Simulation summary

We ran GGA-PBE on ZrSiC2 (P63mc) and found that its heat of formation is -0.03 eV per atom.
We ran GGA-PBE on Mn4GaAlB4 (C2/m) and found that its heat of formation is -0.40 eV per atom.
When TaScMg$_{2}$O$_{6}$ (#123) is calculated with GGA-PBEsol, the heat of formation is -2.56 eV per atom.
We ran PET-OMat-S (machine-learned potential) on Al$_{3}$B$_{3}$N$_{4}$As$_{2}$ (#38) (remark: doubtful: it includes the strain energy of another functional's geometry) and found that its heat of formation is -0.35 eV per atom.
When GeC5 (P3m1) is calculated with GGA-PBEsol, the heat of formation is 0.74 eV per atom.
We ran PET-OMat-S (machine-learned potential) on tetragonal Pd4PtRuSi6 (I-42m, tetragonal) and found that its heat of formation is -0.20 eV per atom.
We ran GGA-PBE on HgHf$_{2}$N$_{2}$ (#99) and found that its heat of formation is -0.79 eV per atom.
We ran rev-vdW-DF2 on NbTaAu$_{2}$S$_{6}$ (#26) and found that its heat of formation is -0.71 eV per atom.
When Hf3Ge3N8 (R3) is calculated with PET-MAD-S 1.6 (machine-learned potential), the heat of formation is -0.84 eV per atom.
When BaCaHf<sub>2</sub>O<sub>6</sub> (#123) is calculated with GGA-PBEsol (remark: doubtful: it includes the strain energy of another functional's geometry), the heat of formation is -3.37 eV per atom.
When Ba$_{3}$BPO$_{3}$ (#194) is calculated with SevenNet-0 (machine-learned potential), the heat of formation is -2.30 eV per atom.
We ran PET-OMat-S (machine-learned potential) on NiAs-type CrSe (remark: not the ground state) and found that its heat of formation is -0.28 eV per atom.
When ordered CdSe$_{0.5}$Te$_{0.5}$ (#129) (relaxed from P4/nmm) is calculated with rev-vdW-DF2, the heat of formation is -0.36 eV per atom.
We ran GGA-PBEsol on TiNb$_{2}$TaC$_{3}$ (#160) (remark: doubtful: it includes the strain energy of another functional's geometry) and found that its heat of formation is -0.67 eV per atom.
We ran optB88-vdW on orthorhombic Ti2NbHfO8 (Cmmm, orthorhombic) (remark: doubtful: it includes the strain energy of another functional's geometry) and found that its heat of formation is -3.44 eV per atom.
We ran GGA-PBE on VMnCoS$_{4}$ (#74) and found that its heat of formation is -0.55 eV per atom.
We ran r2SCAN meta-GGA on Ni$_{5}$Pd$_{4}$Fe$_{2}$Mn (#25) (remark: doubtful: it includes the strain energy of another functional's geometry) and found that its heat of formation is -0.15 eV per atom.
When ZnSn$_{2}$MgO$_{4}$ (#6) is calculated with GGA-PBEsol, the heat of formation is -1.51 eV per atom.
When Sn$_{2}$CGe (#160) is calculated with LAK (remark: doubtful: it includes the strain energy of another functional's geometry), the heat of formation is 0.70 eV per atom.
We ran DFT-LDA on spinel Co$_{3}$S$_{4}$ and found that its heat of formation is -0.76 eV per atom. When it is measured, the formation enthalpy is -347.5 kJ/mol (linnaeite, 298 K).
When FeCoNi2 (F-43m) is calculated with PET-OMat-S (machine-learned potential), the heat of formation is 0.03 eV per atom.
When MoCrTa$_{2}$P$_{4}$ (#156) is calculated with PET-OMat-S (machine-learned potential), the heat of formation is -0.72 eV per atom.
When Ga$_{4}$InAs$_{2}$Sb$_{3}$ (#160) is calculated with r2SCAN meta-GGA (remark: doubtful: it includes the strain energy of another functional's geometry), the heat of formation is -0.29 eV per atom.
We ran r2SCAN+D4 on alpha-AlNaO$_{2}$ and found that its heat of formation is -2.82 eV per atom. In the lab, AlNaO2 (Pna21) shows a formation enthalpy of -1133 kJ/mol, or -2.936 eV/atom (298 K).
When GeSi$_{4}$C$_{4}$Sn (#156) is calculated with WC (remark: doubtful: it includes the strain energy of another functional's geometry), the heat of formation is 0.23 eV per atom.
We ran PBE+D3(BJ) on ordered WSe$_{1.5}$Te$_{0.5}$ (#164) and found that its heat of formation is -0.41 eV per atom.
We ran GGA-PBE on TiPbO$_{2}$Te (#107) (remark: doubtful: it includes the strain energy of another functional's geometry) and found that its heat of formation is -1.52 eV per atom.
We ran GGA-PBEsol on GaB$_{2}$PAs$_{2}$ (#156) and found that its heat of formation is 0.03 eV per atom.
We ran PET-MAD-S 1.6 (machine-learned potential) on AgCsF$_{2}$ (#123) and found that its heat of formation is -1.79 eV per atom.
When PtFe$_{4}$ (#139) is calculated with GGA-PBEsol, the heat of formation is -0.03 eV per atom.
We ran PBE+U on NbCoO$_{4}$ (#12) and found that its heat of formation is -2.28 eV per atom.
We ran SevenNet-l3i5 (machine-learned potential) on PtAuZn2Ge2 (R-3m) and found that its heat of formation is -0.27 eV per atom.